Computed values

Compound; Symmetry; System; Theory; Remark; Result
TiV2NbO8; Cmmm, no. 65; -1.5% uniaxial strain along [100]; GGA-PBE; -; "DOS within ~0.4 eV of E_F 0.454 states/eV per atom; DOS spin polarization near E_F 92.76 %; maximum local spin moment 1.354 μB; strain-induced change in total energy 3.428 meV atom⁻¹; applied uniaxial stress (σ > 0 for tension) -6.579 GPa"
W2MoO9; P4/mmm, no. 123; at 8 GPa; GGA-PBEsol; -; DOS within ~0.4 eV of E_F 0.204 states/eV per atom
Co5Pd; P-3m1; -1.6% uniaxial strain along [1-100]; GGA-PBEsol; -; "DOS within ~0.4 eV of E_F 0.963 states/eV per atom; DOS spin polarization near E_F -50.63 %; maximum local spin moment 1.799 μB; strain-induced change in total energy 2.694 meV atom⁻¹; applied uniaxial stress (σ > 0 for tension) -4.878 GPa"
Zr5AuSn3; P63/mcm, no. 193; -; GGA-PBEsol; -; DOS within ~0.4 eV of E_F 0.761 states/eV per atom
PbSiCSn; Cm, no. 8; -; r²SCAN; -; DOS within ~0.4 eV of E_F 0.312 states/eV per atom
Li2Mn2CoO8; C2/m, no. 12; -2% biaxial strain in the (001) plane; GGA-PBEsol; doubtful; "DOS within ~0.4 eV of E_F 0.365 states/eV per atom; DOS spin polarization near E_F 67.11 %; maximum local spin moment 2.198 μB; strain-induced change in total energy 6.970 meV atom⁻¹; average in-plane stress (tensile positive) -5.356 GPa"
ordered Si1.5Ge0.5C; Pmm2, no. 25; +1.6% biaxial strain in the (010) plane; SCAN; doubtful; DOS within ~0.4 eV of E_F 0.132 states/eV per atom
Pd2Ni5; R-3m; spins ferromagnetic; r²SCAN; doubtful: the average over energy may be far from the value at the Fermi level itself, and can even change the other way; DOS within ~0.4 eV of E_F 1.151 states/eV per atom
Hf6CN5; C2/m, no. 12; -; optB88-vdW; -; DOS within ~0.4 eV of E_F 0.250 states/eV per atom
Hf6TaC7; C2/m, no. 12; -; RPBE; -; DOS within ~0.4 eV of E_F 0.174 states/eV per atom
MnPd5Ni6; P4/mmm; -; GGA-PBEsol; -; "DOS within ~0.4 eV of E_F 1.456 states/eV per atom; DOS spin polarization near E_F -37.22 %; maximum local spin moment 3.265 μB"
Nb2Mo4Co7; R3m, no. 160; -; r²SCAN; -; "DOS within ~0.4 eV of E_F 1.011 states/eV per atom; DOS spin polarization near E_F -20.23 %; maximum local spin moment 1.914 μB"
Zr3NbMo2N6; Cm; -0.5% biaxial strain in the (010) plane; GGA-PBEsol; -; "DOS within ~0.4 eV of E_F 0.307 states/eV per atom; strain-induced change in total energy 1.088 meV atom⁻¹; average in-plane stress (tensile positive) -2.995 GPa"
Li2VSe2; P-4m2, no. 115; P-4m2 order with 33% unlike pairs; GGA-PBE; -; "DOS within ~0.4 eV of E_F 0.421 states/eV per atom; DOS spin polarization near E_F 94.37 %; maximum local spin moment 2.398 μB"
TiV2NbSi8; Pmm2, no. 25; +1% biaxial strain in the (001) plane; r²SCAN; -; "DOS within ~0.4 eV of E_F 0.477 states/eV per atom; strain-induced change in total energy 2.910 meV atom⁻¹; average in-plane stress (tensile positive) 3.273 GPa"
PdNi6Cu2Sn3; P-3m1; at 6 GPa; GGA-PBE; -; DOS within ~0.4 eV of E_F 0.535 states/eV per atom